compound; space group; system; functional; EA [eV]
Zn3STe2(0 1 0) surface; Imm2; 12.4 Å thick film; HISS; 3.34
GaInTe3(1 0 0) surface; C2; 6.4 Å thick film; r2SCAN; 4.76
ordered In0.2Ga0.8As0.8Sb0.2(0 1 0) surface; Cm; 4.1 Å thick film; HISS; 3.50
HfCu2S3(0 1 0) surface; P21/m; 5.5 Å thick film; HSE06; 4.53